Simulation summary

formula  space group  method  layer strain when freed [%]  layer spacing in the crystal [Å]  shortest contact between layers [Å]
InGe6Te8  R-3  r²SCAN+rVV10  -1.2  5.56  3.74
germanium selenide  #186  r²SCAN+rVV10  -3.8  3.89  2.91
LaCeGeCl2  #156  r²SCAN+rVV10  -2.0  8.53  3.40
silver gold sulfide (Ag2AuS2)  #139  r²SCAN+rVV10  -0.4  7.69  3.09
Ta2CSe2  P-3m1  r²SCAN+rVV10  0.0  9.05  3.74
Pa2CCl2  R-3m  r²SCAN+rVV10  0.0  9.49  3.60
copper telluride (Cu2Te3)  #166  r²SCAN+rVV10  -3.8  8.29  3.32
CuBr  P4/nmm  r²SCAN+rVV10  -0.8  5.84  3.78
NbHTeS  #160  r²SCAN+rVV10  0.0  6.73  3.75
V2Mo2O11  R-3m  r²SCAN+rVV10  0.6  8.15  3.11
BSeF  #156  r²SCAN+rVV10  0.3  5.10  3.41
Cu5SeS2  #139  r²SCAN+rVV10  -0.6  8.79  3.56
TlCaSeCl  R3m  r²SCAN+rVV10  -0.3  7.84  3.72
Bi2TeS2  #160  r²SCAN+rVV10  -0.3  9.72  3.77
CuAs2Se  #156  r²SCAN+rVV10  0.0  6.91  3.22
zirconium phosphite  #147  r²SCAN+rVV10  -1.9  5.30  2.76
GeBSe4  #88  r²SCAN+rVV10  -0.3  5.79  3.70
tin sesquiselenide  #164  r²SCAN+rVV10  -0.3  9.46  3.70
Ta2WSeS5  #8  r²SCAN+rVV10  0.0  6.18  3.50
Ba2MgIr  R3m  r²SCAN+rVV10  0.4  8.34  4.89